Sc on Hf's site next to Ta on Hf's site in HfZrO4 [Pc] (an ordered alloy, in its lowest form at each charge) was studied in HSE (remark: the supercell may bias an open shell's anisotropy; not checked against measurements), where its ε(0/-1) − E_VBM at ΔV/V = -1.5% (hydrostatic) equals 4.889 eV, its ε(0/-1) − E_VBM at ΔV/V = +1.5% (hydrostatic) equals 4.796 eV, its thermodynamic transition level ε(0/-1) relative to the valence band maximum under -2% biaxial strain in the (001) plane equals 4.889 eV, its thermodynamic transition level ε(0/-1) relative to the valence band maximum under +2% biaxial strain in the (001) plane equals 4.816 eV, its thermodynamic transition level ε(0/-1) relative to the valence band maximum, uniaxial stress along [100] giving -1% strain equals 4.810 eV and its thermodynamic transition level ε(0/-1) relative to the valence band maximum, uniaxial stress along [100] giving +1% strain equals 4.866 eV. Randomly placed S atoms on Ir sites in Ir [Fm-3m] (12.0 per 100 lattice sites) was studied in GGA-PBEsol (remark: many defects may have changed form on relaxing; not fully relaxed), where its minimum S–S nearest-neighbor distance equals 2.87 Å, its shortest S–Ir distance equals 2.25 Å and its minimum Ir–Ir nearest-neighbor distance equals 2.59 Å. polar o-ZrO2 with 6.25% of the cations replaced by Ca and 3.12% of the O sites left vacant as compensation ((001) film at +2% biaxial strain, one quasi-random Zr30Ca2O62 cell, uniform polarization reversal with the polar and spacer layers swapping roles) was studied in r²SCAN (remark: not checked against measurements; the polar phase is strongly distorted), where its polarization switching barrier equals 18.2 meV per formula unit, its energy difference between the reversed and initial states at fixed dopant positions equals 16.3 meV per formula unit and its c-axis spontaneous polarization, half the polarization change on switching equals 32.9 μC/cm². Ru substituting for W at the (114)[1-10] symmetric tilt grain boundary in C11b WSi2 (substituting on the most compressed W site, one solute atom per 0.82 nm²) was studied in r²SCAN (remark: not checked against measurements), where its E_seg vs. substitutional solute in bulk WSi2 (E_seg < 0: segregation favored) equals -0.29 eV. Within r²SCAN, an O atom (bonded to 3 In; 2.54 Å from the defect) at an O vacancy holding two H (charge +2; as one H on metal and a hydroxyl; the missing O was bonded to 3 In; nearest metals In at 1.9 Å, In at 2.2 Å, In at 2.7 Å, In at 3.1 Å and In at 3.3 Å) in a-InZnO (In:Zn = 5:1) (remark: such values missed their lab check; a learned potential made the glass) is found to have an oxygen-17 quadrupolar coupling C_Q of 3.05 MHz and an electric field gradient asymmetry parameter of 0.34. Within rev-vdW-DF2 on r2SCAN+rVV10 geometries, the reaction Hf-O + H2 → Hf-H + H-O of one molecule with one Hf-O bond in glassy Hf2Si2O5N2 (at one 2.17 Å bond picked as typical, with the attacked Hf bonded to 6 O and 1 N, and the leaving O to 1 Si and 2 Hf at angles of 98° and 121° to the bond) (remark: barely checked against measurements; a learned potential made the glass; other bonds change too; probably about 0.2 eV too low, to judge by coupled cluster on molecules; the search is unsure in glasses with a metal; the attacked bond doesn't fully break) is found to have an energy of the transition state with respect to the separated reactants (free molecule and glass) of 1.95 eV. Within r2SCAN on HSE06 geometries, the (Hf_Al + S_N) complex in wurtzite AlN [P63mc] (charge +1, spin 1/2, about Cs symmetry, nucleus: Al with 3 N at 1.85 to 1.86 Å and 1 S at 2.21 Å, 3.83 Å from the atom with the most spin) is found to have a ²⁷Al CQ of 10.7 MHz and a spin density integrated over the atom's Voronoi cell of 0.026 electrons. the intermediate in the aqueous oxidation of the Si-H bond of Si(GeH3)3-H (a cluster model of SiGe) by ClO⁻ (3 further explicit waters, etchant at 1 mol/L, multistep oxidation; at this point: adduct) was studied in ωB97M-V/SMD//B3LYP-D4, where its Wiberg bond index (WBI) for the Si-H bond to the departing group equals 0.90, its IAO-derived charge of the silicon center equals 0.40 e, its partial charge on the leaving hydrogen from intrinsic atomic orbital analysis equals -0.14 e and its Wiberg index of the Si–O bond just formed equals 0.31. Within r2SCAN with half a core hole, an O atom (neighbours Zn at 1.96 Å (which has 4 O), Zn at 1.96 Å (4 O), Zn at 2.01 Å (4 O), Zn at 2.02 Å (4 O)) in a-GaZnO (Ga:Zn = 1:5) (defect-free, quenched sample 7, 1 eV broadening, energy scale calibrated to ZnO's measured peak) (remark: not checked against measurements; a learned potential made the glass) is found to have an O K-edge XAS peak cross-section (1st of 3 peaks) of 0.95 Mb, a peak absorption cross section at the oxygen K edge (2nd peak out of 3) of 0.94 Mb and an O K-edge absorption cross section at the 3rd of 3 peaks of 0.58 Mb. The (B_Si + H_i) complex in hafnon (HfSiO4) (charge -1, spin 1/2, about C1 symmetry) was studied in r2SCAN on HSE06 geometries (remark: this charge is never the stable one), where its summed spin population Σρ(B) equals 0.43 electrons, its summed spin population Σρ(H) equals 0.00 electrons, its summed spin population Σρ(Hf) equals 0.09 electrons, its summed spin population Σρ(O) equals 0.33 electrons and its summed spin population Σρ(Si) equals 0.14 electrons. Within r2SCAN ΔSCF on HSE06+D3(BJ) geometries, an O atom (bonded to 3 Hf at 2.11 to 2.18 Å; 2.3 Å from the defect's centre; 6.3 Å into the amorphous HfO2 from the other interface) at an O vacancy (charge +2; 6.2 Å into the amorphous HfO2 from the interface) in a stack of amorphous HfO2 on monolayer WS2 (remark: atoms' shifts narrowly missed their lab check; one small model of the interface; includes a wider rearrangement of the stack) is found to have an O 1s XPS peak shift toward higher binding energy from the average position inside the amorphous HfO2 before the defect is introduced of -0.08 eV. a single Nb adatom at a close-packed step of fcc Co(100) was studied in transition-state theory on RPBE (remark: the same calculation in r2SCAN+rVV10 missed its lab check on barriers; the adatom is metastable, as it's lower once it enters or rearranges the surface; the prefactor is assumed, and may be tenfold off), where its step-edge exchange rate per path for adatom descent at 25 °C equals 1700 s⁻¹, its step-edge exchange rate per path for adatom descent at 100 °C equals 110000 s⁻¹, its step-edge exchange rate per path for adatom descent at 250 °C equals 1.3e+07 s⁻¹ and its step-edge exchange rate per path for adatom descent at 400 °C equals 1.8e+08 s⁻¹. Within r2SCAN+rVV10//rev-vdW-DF2, Al(iPr-amd)(C2H5) adsorbed on Al/Cu-terminated η2-CuAl(001) (axes b < c < a) (iPr-amd: N,N'-diisopropylacetamidinate) (remark: the same calculation in rev-vdW-DF2 missed its lab check) is found to have an E_f (vs. Al(s), CH4(g), NH3(g), H2(g)) of 6.05 eV. An O atom (bonded to 1 In and 2 Ga; 3.22 Å from the defect) at interstitial H (charge -1; as H on metal; nearest metals Ga at 1.6 Å, Ga at 2.3 Å, Ga at 2.4 Å, Ga at 2.8 Å and Ga at 3.0 Å) in a-InGaO (In:Ga = 1:5) was studied in r²SCAN (remark: such values missed their lab check; a learned potential made the glass; usually not the lowest form at this charge), where its oxygen-17 quadrupolar coupling C_Q equals 5.67 MHz and its electric field gradient asymmetry parameter equals 0.89. The reaction N-H* + Ge(NMe2)4 → N-Ge(NMe2)3* + HNMe2 (first ligand exchange) on β-Si3N4(0001) with 6.0 NH2 and 6.0 NH per nm² (1.50 nm² cell) was studied in r2SCAN+rVV10, where its product bond length r(Ge–N) for the newly formed bond equals 1.83 Å. A knocked-on arsenic atom in AlAs [F-43m] (bonded to 4 Al, 144-atom cell at 0 K, kicked about 3° off [111], 68° from pointing at a bonded neighbour, on a line that passes 2.1 Å from the Al atom 4.2 Å ahead, one trajectory after a recoil of 14.3 eV) was studied in r2SCAN molecular dynamics, where its displacement of the primary knock-on atom from its lattice site at 60.31 fs equals 2.84 Å, its displacement of the primary knock-on atom from its lattice site at 91.44 fs equals 3.60 Å, its displacement of the primary knock-on atom from its lattice site at 135.26 fs equals 4.39 Å, its displacement of the primary knock-on atom from its lattice site at 203.44 fs equals 4.94 Å, its displacement of the primary knock-on atom from its lattice site at 300.83 fs equals 5.47 Å and its displacement of the primary knock-on atom from its lattice site at 451.79 fs equals 4.61 Å. A Zn atom (bonded to 4 O; 3.90 Å from the defect) at an O vacancy holding one H (charge -1; as H on metal; the missing O was bonded to 1 Ga and 2 Zn; nearest metals Zn at 1.6 Å, Ga at 1.7 Å, Zn at 2.1 Å, Zn at 3.2 Å and Ga at 3.3 Å) in amorphous oxide with a metal composition of In:Ga:Zn = 1:1:2 was studied in HSE06 on r2SCAN geometries (remark: such values missed their lab check; a learned potential made the glass; it may ionize in a larger cell; metals trap two of the electrons, and in HSE06 such forms are almost never as stable as charge +1), where its zinc-67 quadrupolar coupling C_Q equals -32.0 MHz. wurtzite Al0.75Sc0.25N carrying Hf on the cation sublattice at 2.08% site occupancy and C on the anion sublattice at 2.08% site occupancy (stress-free, one quasi-random Al35Sc12HfCN47 cell, lowest unconstrained path found for polarization reversal in 48 formula units) was studied in r2SCAN+rVV10, where its saddle-point volume per cation site equals 22.87 Å^3, its axial ratio c/a of the saddle-point configuration equals 1.522 and its calculated Eg (at the transition state) equals 3.0 eV. wurtzite GaN with Mg on 16.7% of the cation sites and Zr on 16.7% of the cation sites ((0001) film at 0% biaxial strain, one quasi-random Ga32Mg8Zr8N48 cell, lowest unconstrained path found for polarization reversal in 48 formula units) was studied in HSE06 on r2SCAN+rVV10 geometries, where its calculated Eg (at the transition state) equals 2.7 eV. A surface Ga atom (bonded to 5 O; 1.7 Å below the adsorbate-free surface's top heavy atom) beside intact adsorbed hexafluoroacetylacetone (enol) on bare β-Ga2O3(010) (coverage 0.73 per nm²) was studied in PBEsol ΔSCF on r2SCAN+rVV10 geometries (remark: its lab check passed, but had no case like this; the surface is metastable, as it has a lower form; its calibration, in a metal, may not carry over; at best metastable, as a reacted form is lower; a bond of the surface opens), where its binding energy Eb of the gallium 2p3/2 level with respect to the vacuum level of the surface without adsorbates (calibrated to one measured line) equals 1122.92 eV. Ag substituting for Si at the 30° Shockley partial in Si [Fd-3m] (Burgers vector 1/6⟨112⟩, line along ⟨110⟩, glide plane (111), core structure: glide set, with its core atoms paired along the line, one defect per 15.4 Å of line) was studied in dielectric-dependent r2SCAN hybrid on r2SCAN geometries (remark: the same calculation in r2SCAN missed its lab check), where its binding energy to the dislocation (positive = attractive) for a mid-gap Fermi level, charge state -1 at the core and 0 in the bulk equals 1.37 eV. Within r²SCAN, an O atom (bonded to 2 In and 1 Ga; 3.91 Å from the defect) at interstitial H (charge +1; as a hydroxyl; nearest metals In at 2.7 Å, Zn at 2.9 Å, In at 3.0 Å, Zn at 3.0 Å and In at 3.0 Å) in amorphous oxide with a metal composition of In:Ga:Zn = 2:2:1 (remark: such values missed their lab check; a learned potential made the glass; includes a lasting rearrangement of the glass) is found to have an oxygen-17 quadrupolar coupling C_Q of 5.63 MHz and an electric field gradient asymmetry parameter of 0.50. Within r²SCAN, an O atom (bonded to 3 Ga; 3.86 Å from the defect) at an O vacancy holding one H (charge -1; as H on metal; the missing O was bonded to 3 In and 1 Ga; nearest metals Ga at 1.5 Å, In at 2.4 Å, In at 2.4 Å, In at 2.5 Å and Ga at 3.6 Å) in a-InGaO (In:Ga = 1:1) (remark: such values missed their lab check; a learned potential made the glass; it may ionize in a larger cell; metals trap two of the electrons, and in HSE06 such forms are almost never as stable as charge +1) is found to have an oxygen-17 quadrupolar coupling C_Q of 5.59 MHz and an electric field gradient asymmetry parameter of 0.24. the conversion of adsorbed HCOOH to adsorbed CHOH plus adsorbed oxygen on Ru(10-15) covered beforehand by 0.6 p-cymene per nm² (1.69 nm² cell, cymene: p-cymene) was studied in harmonic transition-state theory on optB88-vdW//rev-vdW-DF2 (remark: the same calculation in rev-vdW-DF2 missed its lab check on clean surfaces' barriers; an adsorbed state may be short-lived; the barrier may be far too high, as the path may not begin at the reactant's lowest pose; the search may have missed a lower arrangement of the layer), where its log10(k1/s⁻¹), forward step, T = 200 °C equals 4.1, its log10(k1/s⁻¹), forward step, T = 300 °C equals 5.7 and its log10(k1/s⁻¹), forward step, T = 400 °C equals 6.8. interstitially incorporated H close to where an amorphous Al2O3 film meets a single layer of MoS2 (6.5 Å into the amorphous Al2O3 from interface 1, bonded to 1 O at charge +1, bonded to 2 Al at charge -1) was studied in HSE06+D3(BJ) (remark: one site in one model), where its total spin magnetisation in charge state +1 equals 0.00 μ_B, its shortest bond length of the H atom, to O, charge state +1 equals 1.018 Å and its partial charge of the hydrogen atom from intrinsic atomic orbitals, charge state +1 equals 0.38 e. Within r2SCAN+rVV10, the band of the Ru-O stretch of OH bonded to Ru (mixed with the skeletal bend at C bonded to O and Ru; skeletal bend at Ru bonded to two C and three O; one mode per cell) at the reacting site after the step O-Ru(C5H5)(CO)2* + H2O → O-Ru(OH)(CO)2* + CpH (earlier: RuCpEt(CO)2 binds at O-H and loses Et as C2H6) on Q³ α-cristobalite SiO2(101) surface (4.9 SiOH nm⁻²) (1.6 nm² cell) (remark: such values missed their lab check in r2SCAN+rVV10; the product may have lower forms; less sure, as it couples to atoms that were held) is found to have a harmonic vibrational wavenumber ν̃ of 503 cm^-1 and a harmonic band position after H → D exchange of 496 cm^-1. Ga solute atom at the Σ9 (221) symmetric tilt grain boundary about the [1-10] axis in body-centred cubic Mo (one solute atom per 0.89 nm²) was studied in r²SCAN (remark: only its sign was checked against measurements), where its ΔW_sep per solute atom (Rice-Wang), solute at the most stable site of either fracture surface, negative for embrittlement equals -0.64 eV and its work of separation with solute minus that without, per area (solute at the most stable site of either fracture surface) equals -0.11 J m⁻². Vacancy-mediated migration of Si in ScAl [Pm-3m] (on Al's site, paired with a vacancy of Al) was studied in optB86b-vdW on r2SCAN geometries (remark: the same calculation in r2SCAN missed its lab check; the whole cell distorts, so it may depend on the cell's size; an upper bound), where its activation energy of diffusion at a fixed vacancy concentration equals 2.26 eV. Within RPBE on r2SCAN geometries, vacancy-mediated migration of Nb in RuSi [Pm-3m] (on Si's site, paired with a vacancy of Si, rich limits set by the pure elements or spontaneous vacancies, ignoring other compounds) (remark: the same calculation in r2SCAN missed its lab check; may not be converged with the cell's size; diffusion in real samples may be far faster) is found to have a diffusion activation energy at the equilibrium vacancy concentration under Ru-rich conditions of 3.39 eV and a diffusion activation energy at the equilibrium vacancy concentration under Si-rich conditions of 3.86 eV. a regular Zn atom (as a self-trapping site) near the interface of amorphous HfO2 on amorphous InGaZn4O7 (6.8 Å into the amorphous InGaZn4O7 from interface 1, at a site bonded to 4 O) was studied in HSE (remark: one site in one model), where its total spin magnetisation in charge state 0 equals 0.00 μ_B. the first transition state in the aqueous cleavage of the Si-O bond of SiH3-OH by F⁻ (3 further explicit waters, etchant at 1 mol/L, associative path; at this point: Si-F forms) was studied in B3LYP-D4/C-PCM, where its imaginary frequency magnitude equals 107 cm^-1. Within LDA, polar orthorhombic (Pca21) Hf0.5Zr0.5O2 with Al on 3.12% of the cation sites and H on 1.56% of the anion sites (stress-free, one quasi-random Zr16Hf15AlO63H cell, uniform polarization reversal with oxygen crossing the cation planes, through Pbcm) (remark: the same calculation in r2SCAN+rVV10 missed its lab check; real films switch at far lower fields) is found to have an intrinsic coercive field from max. dE/dP along the path, forward switching of 16.4 MV/cm and an intrinsic coercive field from the maximum slope of the switching path, backward of 13.1 MV/cm.